Computed values

DFT-r2SCAN run on Ga2MoVHf2 (P-4m2, #115) finished: formation energy = -0.44 eV atom⁻¹
DFT (LDA) run on KCaCoH6 (F-43m) finished: formation energy = -0.53 eV atom⁻¹
r2SCAN+SOC run on MgCu2SnSe3Te (Cm) finished: formation energy = -0.54 eV atom⁻¹
PET-OMAD-S (machine-learned potential) run on TiZnAg2S2Te2 (Fmm2, #42) finished: formation energy = -0.44 eV atom⁻¹